HISS gives S on O's site next to a vacancy of O in monoclinic HfO2 (P21/c) (on the O site with 3 Hf neighbours at a mean 2.08 Å and the O site with 3 Hf neighbours at a mean 2.08 Å, net spin 0 μB at charge +2 and 1 μB at charge +1, in a metastable form at charge +1) (remark: it has rearranged away from the named sites; the host also self-traps holes; such values missed their lab check) a vertical emission energy if radiative (hole capture at charge +1) of 3.72 eV and a vertical photoionization energy (hole release from charge +2) of 6.08 eV.